Calculated properties

gas-phase reaction P(iBu)3 → P(iBu)2 + iBu; CCSD(T)//PBE0-D3(BJ); bond dissociation enthalpy at 298 K 299.1 kJ/mol
the gas-phase reaction RhCl3 → RhCl2 + Cl; PBE0-D3(BJ) (remark: not checked against measurements; a ground state's spin is unsure); bond dissociation enthalpy at 298 K 199.5 kJ/mol; reaction entropy at 298 K and 1 bar 121 J/(mol K)
gas-phase reaction PtBr3 → PtBr2 + Br; PBE0-D3(BJ) (remark: not checked against measurements; spin-orbit coupling is treated only roughly); bond dissociation enthalpy at 298 K 157.5 kJ/mol; reaction entropy at 298 K and 1 bar 97 J/(mol K)
gas-phase reaction CuCl(PMe3) → CuCl + PMe3; CCSD(T)//PBE0-D3(BJ); bond dissociation enthalpy at 298 K 234.2 kJ/mol